Simulation summary

Q: What does ωB97M-V//ωB97X-D3(BJ) give for gaseous GeCl3(SMe) (name: trichloro(methanethiolato)germane)?
A: The Cl-centred 3p character of the orbital holding the additional electron in the structurally relaxed anion is 42 %, the Ge-centred 4s character of the orbital holding the additional electron in the structurally relaxed anion is 28 %, the Ge-centred 4p character of the orbital holding the additional electron in the structurally relaxed anion is 16 %, the S-centred 3p character of the orbital holding the additional electron in the structurally relaxed anion is 9 % and the √⟨r²⟩ of the excess-electron orbital at the anion's equilibrium structure is 2.3 Å.

Task: estimate the ωB97M-V//ωB97X-D3(BJ) result for gaseous SnCl3 (name: tin trichloride).
Answer: Cl-centred 3p character of the orbital holding the additional electron in the structurally relaxed anion 45 %, Sn-centred 5s character of the orbital holding the additional electron in the structurally relaxed anion 31 %, Sn-centred 5p character of the orbital holding the additional electron in the structurally relaxed anion 21 % and √⟨r²⟩ of the excess-electron orbital at the anion's equilibrium structure 2.2 Å

Task: estimate the ωB97M-V//ωB97X-D3(BJ) result for gaseous GeCl3(OiPr) (name: trichloro(isopropoxy)germane).
Answer: Cl-centred 3p character of the orbital holding the additional electron in the structurally relaxed anion 47 %, Ge-centred 4s character of the orbital holding the additional electron in the structurally relaxed anion 30 %, Ge-centred 4p character of the orbital holding the additional electron in the structurally relaxed anion 14 % and √⟨r²⟩ of the excess-electron orbital at the anion's equilibrium structure 2.2 Å

Q: What does ωB97M-V//ωB97X-D3(BJ) give for gaseous SnCl3(dmae) (name: trichloro(2-dimethylaminoethoxo)tin)?
A: The Cl-centred 3p character of the orbital holding the additional electron in the structurally relaxed anion is 38 %, the Sn-centred 5s character of the orbital holding the additional electron in the structurally relaxed anion is 33 %, the Sn-centred 5p character of the orbital holding the additional electron in the structurally relaxed anion is 15 %, the N-centred 2p character of the orbital holding the additional electron in the structurally relaxed anion is 4 % and the √⟨r²⟩ of the excess-electron orbital at the anion's equilibrium structure is 2.3 Å.

Task: estimate the ωB97M-V//ωB97X-D3(BJ) result for gaseous SiCl4 (name: silicon tetrachloride).
Answer: Cl-centred 3p character of the orbital holding the additional electron in the structurally relaxed anion 42 %, Si-centred 3s character of the orbital holding the additional electron in the structurally relaxed anion 31 %, Si-centred 3p character of the orbital holding the additional electron in the structurally relaxed anion 21 %, proportion of the added electron's orbital lying outside the occupied shells of the free atoms at the optimized anion geometry 5 % and √⟨r²⟩ of the excess-electron orbital at the anion's equilibrium structure 2.1 Å

Task: estimate the ωB97M-V//ωB97X-D3(BJ) result for gaseous SnCl3(NSi2H6) (name: trichloro(disilylamido)tin).
Answer: Cl-centred 3p character of the orbital holding the additional electron in the structurally relaxed anion 42 %, Sn-centred 5s character of the orbital holding the additional electron in the structurally relaxed anion 31 %, Sn-centred 5p character of the orbital holding the additional electron in the structurally relaxed anion 18 % and √⟨r²⟩ of the excess-electron orbital at the anion's equilibrium structure 2.3 Å

Task: estimate the ωB97M-V//ωB97X-D3(BJ) result for gaseous GeCl3(NHtBu) (name: (tert-butylamino)trichlorogermane).
Answer: Cl-centred 3p character of the orbital holding the additional electron in the structurally relaxed anion 44 %, Ge-centred 4s character of the orbital holding the additional electron in the structurally relaxed anion 28 %, Ge-centred 4p character of the orbital holding the additional electron in the structurally relaxed anion 16 %, N-centred 2p character of the orbital holding the additional electron in the structurally relaxed anion 5 % and √⟨r²⟩ of the excess-electron orbital at the anion's equilibrium structure 2.2 Å

Q: What does ωB97M-V//ωB97X-D3(BJ) give for gaseous SnCl3(OtBu) (name: (tert-butoxo)trichlorotin)?
A: The Cl-centred 3p character of the orbital holding the additional electron in the structurally relaxed anion is 42 %, the Sn-centred 5s character of the orbital holding the additional electron in the structurally relaxed anion is 34 %, the Sn-centred 5p character of the orbital holding the additional electron in the structurally relaxed anion is 14 %, the O-centred 2p character of the orbital holding the additional electron in the structurally relaxed anion is 4 % and the √⟨r²⟩ of the excess-electron orbital at the anion's equilibrium structure is 2.3 Å.

Task: estimate the ωB97M-V//ωB97X-D3(BJ) result for gaseous AuCl3 (name: gold trichloride).
Answer: Cl-centred 3p character of the orbital holding the additional electron in the structurally relaxed anion 60 %, Au-centred 5d character of the orbital holding the additional electron in the structurally relaxed anion 31 %, Au-centred 6s character of the orbital holding the additional electron in the structurally relaxed anion 6 % and √⟨r²⟩ of the excess-electron orbital at the anion's equilibrium structure 2.1 Å

Q: What does ωB97M-V//ωB97X-D3(BJ) give for gaseous SiCl3(NH2) (name: aminotrichlorosilane)?
A: The Cl-centred 3p character of the orbital holding the additional electron in the structurally relaxed anion is 36 %, the Si-centred 3s character of the orbital holding the additional electron in the structurally relaxed anion is 28 %, the Si-centred 3p character of the orbital holding the additional electron in the structurally relaxed anion is 26 %, the proportion of the added electron's orbital lying outside the occupied shells of the free atoms at the optimized anion geometry is 5 % and the √⟨r²⟩ of the excess-electron orbital at the anion's equilibrium structure is 2.1 Å.

Task: estimate the ωB97M-V//ωB97X-D3(BJ) result for gaseous Si(CH2tBu)Cl3 (name: trichloro(neopentyl)silane).
Answer: Cl-centred 3p character of the orbital holding the additional electron in the structurally relaxed anion 34 %, Si-centred 3p character of the orbital holding the additional electron in the structurally relaxed anion 31 %, Si-centred 3s character of the orbital holding the additional electron in the structurally relaxed anion 24 %, proportion of the added electron's orbital lying outside the occupied shells of the free atoms at the optimized anion geometry 5 % and √⟨r²⟩ of the excess-electron orbital at the anion's equilibrium structure 2.1 Å

Task: estimate the ωB97M-V//ωB97X-D3(BJ) result for gaseous SiMeCl3 (name: trichloro(methyl)silane).
Answer: Cl-centred 3p character of the orbital holding the additional electron in the structurally relaxed anion 35 %, Si-centred 3p character of the orbital holding the additional electron in the structurally relaxed anion 30 %, Si-centred 3s character of the orbital holding the additional electron in the structurally relaxed anion 25 %, proportion of the added electron's orbital lying outside the occupied shells of the free atoms at the optimized anion geometry 5 % and √⟨r²⟩ of the excess-electron orbital at the anion's equilibrium structure 2.1 Å

Task: estimate the ωB97M-V//ωB97X-D3(BJ) result for gaseous PCl5 (name: phosphorus pentachloride).
Answer: Cl-centred 3p character of the orbital holding the additional electron in the structurally relaxed anion 60 %, P-centred 3s character of the orbital holding the additional electron in the structurally relaxed anion 25 %, P-centred 3p character of the orbital holding the additional electron in the structurally relaxed anion 11 % and √⟨r²⟩ of the excess-electron orbital at the anion's equilibrium structure 2.2 Å

Task: estimate the ωB97M-V//ωB97X-D3(BJ) result for gaseous SiHCl3 (name: trichlorosilane (TCS)).
Answer: Cl-centred 3p character of the orbital holding the additional electron in the structurally relaxed anion 37 %, Si-centred 3p character of the orbital holding the additional electron in the structurally relaxed anion 33 %, Si-centred 3s character of the orbital holding the additional electron in the structurally relaxed anion 24 %, proportion of the added electron's orbital lying outside the occupied shells of the free atoms at the optimized anion geometry 4 % and √⟨r²⟩ of the excess-electron orbital at the anion's equilibrium structure 2.0 Å

Q: What does ωB97M-V//ωB97X-D3(BJ) give for gaseous AsOCl3 (name: trichlorooxoarsenic)?
A: The Cl-centred 3p character of the orbital holding the additional electron in the structurally relaxed anion is 55 %, the As-centred 4s character of the orbital holding the additional electron in the structurally relaxed anion is 23 %, the O-centred 2p character of the orbital holding the additional electron in the structurally relaxed anion is 10 %, the As-centred 4p character of the orbital holding the additional electron in the structurally relaxed anion is 9 % and the √⟨r²⟩ of the excess-electron orbital at the anion's equilibrium structure is 2.3 Å.

Q: What does ωB97M-V//ωB97X-D3(BJ) give for gaseous SiCl3(OSiH3) (name: trichloro(siloxy)silane)?
A: The Cl-centred 3p character of the orbital holding the additional electron in the structurally relaxed anion is 38 %, the Si-centred 3s character of the orbital holding the additional electron in the structurally relaxed anion is 29 %, the Si-centred 3p character of the orbital holding the additional electron in the structurally relaxed anion is 25 %, the proportion of the added electron's orbital lying outside the occupied shells of the free atoms at the optimized anion geometry is 4 % and the √⟨r²⟩ of the excess-electron orbital at the anion's equilibrium structure is 2.1 Å.